First-principles data

hexagonal GaN, F_i–Mn_Ga, charge 0, spin 3/2, about Cs symmetry, nucleus: Ga with 4 N at 1.93 to 1.94 Å, 3.26 Å from the atom with the most spin, mean of 2 alike by DFT-HSE06 (remark: the isotropic part lacks core polarization) → principal ⁶⁹Ga hyperfine value (smallest in size) 23.7 MHz, principal ⁶⁹Ga hyperfine value (middle in size) 24.1 MHz, principal ⁶⁹Ga hyperfine value (largest in size) 28.6 MHz